Calculated properties

Q: What does rev-vdW-DF2 give for a single Al-for-Si substitution 3.3 Å under the mixed Ni–Si termination of NiSi(010) (axes chosen so that b < a < c) (remark: this method missed its lab check on pure metals; run without spin, though it may be magnetic)?
A: The energy to replace one silicon atom with aluminum using the elemental solids as reservoirs is -0.11 eV and the E$_{segr}$ from a like site at 5.0 Å depth to this site (negative if exothermic) is -0.07 eV.

Q: What does r²SCAN give for an O atom (bonded to 2 In and 2 Ga; 2.46 Å from the defect) at an O vacancy holding one H (charge -1; as H on metal; the missing O was bonded to 1 In, 1 Ga and 2 Zn; nearest metals Zn at 1.4 Å, Ga at 1.6 Å, Zn at 2.3 Å, In at 2.4 Å and Ga at 3.4 Å) in a-InGaZnO (In:Ga:Zn = 1:3:2) (remark: such values missed their lab check; a learned potential made the glass; it may ionize in a larger cell; metals trap two of the electrons, and in HSE06 such forms are almost never as stable as charge +1)?
A: The electric quadrupole coupling constant C_Q of the O-17 nucleus is 2.51 MHz and the asymmetry parameter of the nuclear quadrupole interaction is 0.51.

Q: What does LAK give for PtPb in P63/mmc (remark: not checked against measurements)?
A: The product of bulk resistivity and electron mean free path for current along a, with constant mean free path is 8.83 ×10⁻¹⁶ Ω m², the c-axis ρ₀λ figure of merit in the constant-mean-free-path approximation is 15.3 ×10⁻¹⁶ Ω m² and the orientation-averaged ρ₀λ figure of merit in the constant-mean-free-path approximation is 10.3 ×10⁻¹⁶ Ω m².

Q: What does ωB97M-V/SMD//B3LYP-D4 give for the aqueous cleavage of the Si-N bond of Si(NHSiH3)3-NH2 (a cluster model of silicon nitride) by HF with acetic acid (3 further explicit waters, etchant at 1 mol/L, its parts already together, associative path) (remark: this method missed its lab check; ωB97M-V's Si-N barriers are far below those from measured etch rates)?
A: The contribution of the gas-phase electronic energy to Δ‡G at T = 25 °C is 51.9 kJ mol⁻¹, the solvation contribution to the Gibbs free energy of activation (implicit solvent, 25 °C) is -6.1 kJ mol⁻¹, the ZPE correction to the activation free energy at 25 °C is -14.1 kJ mol⁻¹, the thermal enthalpy part of the Gibbs energy barrier at 25 °C is 5.2 kJ mol⁻¹ and the entropic contribution (−TΔS‡) to the Gibbs free energy of activation at 25 °C is -13.0 kJ mol⁻¹.

Task: estimate the GGA-PBEsol result for ZrO$_{2}$ (polar orthorhombic, No. 29) doped with La on 3.12% of cation sites and F on 1.56% of anion sites (σ = 0, Zr$_{31}$LaO$_{63}$F SQS (one configuration), homogeneous P reversal through Pbcm, O anions traversing the metal planes) (remark: the same calculation in r2SCAN+rVV10 missed its lab check; real films switch at far lower fields).
Answer: forward intrinsic coercive field (maximum-slope estimate from the switching path) 14.1 MV/cm and intrinsic coercive field from the maximum slope of the switching path, backward 14.1 MV/cm

Task: estimate the BEEF-vdW on rev-vdW-DF2 geometries result for an ordered monolayer of the amine C10H6F17N (R-NH2 → RNH2*, R = 1H,1H,2H,2H-perfluorodecyl) on bare (110)-oriented tungsten surface (molecules packed at 2.83 per nm², 1 to a cell) (remark: this kind of calculation missed its lab check; such changes were mostly too negative).
Answer: change in work function after coating (Δφ) -1.32 eV

Q: What does PBEsol ΔSCF on r2SCAN geometries give for a complex of the oxygen vacancy and germanium-site gallium in argutite (GeO$_{2}$) (charge +1, atom: Ga with 5 O at 1.83 to 1.93 Å, part of the defect) (remark: such values missed their lab check, which had only other elements)?
A: The Ga 2p core-level binding energy shift relative to substitutional Ga on the Ge site in charge state -1 is 1.18 eV.

Task: estimate the LAK on r2SCAN geometries result for a Ga atom (bonded to 4 O; 3.09 Å from the defect) at an O vacancy holding two H (charge 0; as two H on metals; the missing O was bonded to 3 In and 1 Ga; nearest metals Ga at 1.9 Å, In at 2.3 Å, In at 2.4 Å, In at 2.8 Å and In at 3.6 Å) in low-density amorphous InGaZnO$_{4}$ (5.53 g/cm³) (remark: such values missed their lab check; a learned potential made the glass; includes a lasting rearrangement of the glass).
Answer: NQCC C_Q for Ga-71 25.0 MHz